{"compound": "intermetallic Ba5Sn3", "space_group": "I4/mcm, No. 140", "system": "r2SCAN-optimized geometry", "method": "HSE06 + Boltzmann transport with a constant mean free path", "remark": "not checked against measurements; its Fermi surface is small, so slight doping could change this greatly", "transverse orbital magnetoresistance Δρ/ρ (averaged over three axes, with field times mean free path at 100 T nm) [%]": 2.9, "transverse orbital magnetoresistance Δρ/ρ (averaged over three axes, with field times mean free path at 1000 T nm) [%]": 140, "longitudinal orbital magnetoresistance Δρ/ρ (averaged over three axes, with field times mean free path at 100 T nm) [%]": 0.17, "longitudinal orbital magnetoresistance Δρ/ρ (averaged over three axes, with field times mean free path at 1000 T nm) [%]": 2.1}
{"compound": "intermetallic PtSn4", "space_group": "Ccce, No. 68", "system": "r2SCAN-optimized geometry with lattice parameters c < a < b", "method": "r²SCAN + spin-orbit coupling + Boltzmann transport with a constant mean free path", "remark": "not checked against measurements", "transverse orbital magnetoresistance Δρ/ρ (averaged over three axes, with field times mean free path at 100 T nm) [%]": 4.8, "transverse orbital magnetoresistance Δρ/ρ (averaged over three axes, with field times mean free path at 1000 T nm) [%]": 140, "longitudinal orbital magnetoresistance Δρ/ρ (averaged over three axes, with field times mean free path at 100 T nm) [%]": 1.3, "longitudinal orbital magnetoresistance Δρ/ρ (averaged over three axes, with field times mean free path at 1000 T nm) [%]": 19}
{"compound": "L12 ScRh3", "system": "r2SCAN-optimized geometry", "method": "r²SCAN + Boltzmann transport with a constant mean free path", "remark": "not checked against measurements", "transverse orbital magnetoresistance Δρ/ρ (averaged over three axes, with field times mean free path at 100 T nm) [%]": 0.99, "transverse orbital magnetoresistance Δρ/ρ (averaged over three axes, with field times mean free path at 1000 T nm) [%]": 33, "longitudinal orbital magnetoresistance Δρ/ρ (averaged over three axes, with field times mean free path at 100 T nm) [%]": 0.35, "longitudinal orbital magnetoresistance Δρ/ρ (averaged over three axes, with field times mean free path at 1000 T nm) [%]": 4.0}
{"compound": "intermetallic YRh3", "space_group": "P63/mmc, No. 194", "system": "r2SCAN-optimized geometry", "method": "PBEsol + Boltzmann transport with a constant mean free path", "remark": "not checked against measurements", "transverse orbital magnetoresistance Δρ/ρ (averaged over three axes, with field times mean free path at 100 T nm) [%]": 3.9, "transverse orbital magnetoresistance Δρ/ρ (averaged over three axes, with field times mean free path at 1000 T nm) [%]": 68, "longitudinal orbital magnetoresistance Δρ/ρ (averaged over three axes, with field times mean free path at 100 T nm) [%]": 1.5, "longitudinal orbital magnetoresistance Δρ/ρ (averaged over three axes, with field times mean free path at 1000 T nm) [%]": 17}
{"compound": "ZrReSi (zirconium rhenium silicide)", "space_group": "P-62m, No. 189", "system": "r2SCAN-optimized geometry", "method": "r²SCAN + Boltzmann transport with a constant mean free path", "remark": "not checked against measurements", "transverse orbital magnetoresistance Δρ/ρ (averaged over three axes, with field times mean free path at 100 T nm) [%]": 1.3, "transverse orbital magnetoresistance Δρ/ρ (averaged over three axes, with field times mean free path at 1000 T nm) [%]": 31, "longitudinal orbital magnetoresistance Δρ/ρ (averaged over three axes, with field times mean free path at 100 T nm) [%]": 0.62, "longitudinal orbital magnetoresistance Δρ/ρ (averaged over three axes, with field times mean free path at 1000 T nm) [%]": 8.3}
{"compound": "NiRhP (nickel rhodium phosphide)", "space_group": "P-62m, No. 189", "system": "r2SCAN-optimized geometry", "method": "PBEsol + Boltzmann transport with a constant mean free path", "remark": "not checked against measurements", "transverse orbital magnetoresistance Δρ/ρ (averaged over three axes, with field times mean free path at 100 T nm) [%]": 0.92, "transverse orbital magnetoresistance Δρ/ρ (averaged over three axes, with field times mean free path at 1000 T nm) [%]": 39, "longitudinal orbital magnetoresistance Δρ/ρ (averaged over three axes, with field times mean free path at 100 T nm) [%]": 0.16, "longitudinal orbital magnetoresistance Δρ/ρ (averaged over three axes, with field times mean free path at 1000 T nm) [%]": 4.2}
{"compound": "Y2Rh3Ge (yttrium rhodium germanide)", "space_group": "R-3m, No. 166", "system": "r2SCAN-optimized geometry", "method": "LAK + Boltzmann transport with a constant mean free path", "remark": "not checked against measurements", "transverse orbital magnetoresistance Δρ/ρ (averaged over three axes, with field times mean free path at 100 T nm) [%]": 0.70, "transverse orbital magnetoresistance Δρ/ρ (averaged over three axes, with field times mean free path at 1000 T nm) [%]": 26, "longitudinal orbital magnetoresistance Δρ/ρ (averaged over three axes, with field times mean free path at 100 T nm) [%]": 0.44, "longitudinal orbital magnetoresistance Δρ/ρ (averaged over three axes, with field times mean free path at 1000 T nm) [%]": 19}
{"compound": "Ba2Mg3Si4 (barium magnesium silicide)", "space_group": "C2/m, No. 12", "system": "r2SCAN-optimized geometry with lattice parameters b < a < c", "method": "PBEsol + Boltzmann transport with a constant mean free path", "remark": "not checked against measurements", "transverse orbital magnetoresistance Δρ/ρ (averaged over three axes, with field times mean free path at 100 T nm) [%]": 6.9, "transverse orbital magnetoresistance Δρ/ρ (averaged over three axes, with field times mean free path at 1000 T nm) [%]": 180, "longitudinal orbital magnetoresistance Δρ/ρ (averaged over three axes, with field times mean free path at 100 T nm) [%]": 3.3, "longitudinal orbital magnetoresistance Δρ/ρ (averaged over three axes, with field times mean free path at 1000 T nm) [%]": 44}
{"compound": "PdBe5", "space_group": "F-43m", "system": "r2SCAN structure", "method": "HSE06 + Boltzmann transport with a constant mean free path", "remark": "not checked against measurements", "transverse orbital magnetoresistance Δρ/ρ (averaged over three axes, with field times mean free path at 100 T nm) [%]": 0.92, "transverse orbital magnetoresistance Δρ/ρ (averaged over three axes, with field times mean free path at 1000 T nm) [%]": 67, "longitudinal orbital magnetoresistance Δρ/ρ (averaged over three axes, with field times mean free path at 100 T nm) [%]": 0.18, "longitudinal orbital magnetoresistance Δρ/ρ (averaged over three axes, with field times mean free path at 1000 T nm) [%]": 3.8}
{"compound": "intermetallic Ir3Sn7", "space_group": "Im-3m, No. 229", "system": "r2SCAN-optimized geometry", "method": "r²SCAN + spin-orbit coupling + Boltzmann transport with a constant mean free path", "remark": "not checked against measurements", "transverse orbital magnetoresistance Δρ/ρ (averaged over three axes, with field times mean free path at 100 T nm) [%]": 2.6, "transverse orbital magnetoresistance Δρ/ρ (averaged over three axes, with field times mean free path at 1000 T nm) [%]": 140, "longitudinal orbital magnetoresistance Δρ/ρ (averaged over three axes, with field times mean free path at 100 T nm) [%]": 0.39, "longitudinal orbital magnetoresistance Δρ/ρ (averaged over three axes, with field times mean free path at 1000 T nm) [%]": 4.5}
{"compound": "Pt5AgSi (platinum silver silicide)", "space_group": "P4/mmm, No. 123", "system": "r2SCAN-optimized geometry", "method": "r²SCAN + Boltzmann transport with a constant mean free path", "remark": "not checked against measurements", "transverse orbital magnetoresistance Δρ/ρ (averaged over three axes, with field times mean free path at 100 T nm) [%]": 3.0, "transverse orbital magnetoresistance Δρ/ρ (averaged over three axes, with field times mean free path at 1000 T nm) [%]": 57, "longitudinal orbital magnetoresistance Δρ/ρ (averaged over three axes, with field times mean free path at 100 T nm) [%]": 1.3, "longitudinal orbital magnetoresistance Δρ/ρ (averaged over three axes, with field times mean free path at 1000 T nm) [%]": 21}
{"compound": "HfPtSi (hafnium platinum silicide)", "space_group": "Pnma, No. 62", "system": "r2SCAN-optimized geometry with lattice parameters b < a < c", "method": "HSE06 + Boltzmann transport with a constant mean free path", "remark": "not checked against measurements; its Fermi surface is small, so slight doping could change this greatly", "transverse orbital magnetoresistance Δρ/ρ (averaged over three axes, with field times mean free path at 100 T nm) [%]": 6.5, "transverse orbital magnetoresistance Δρ/ρ (averaged over three axes, with field times mean free path at 1000 T nm) [%]": 200, "longitudinal orbital magnetoresistance Δρ/ρ (averaged over three axes, with field times mean free path at 100 T nm) [%]": 1.4, "longitudinal orbital magnetoresistance Δρ/ρ (averaged over three axes, with field times mean free path at 1000 T nm) [%]": 16}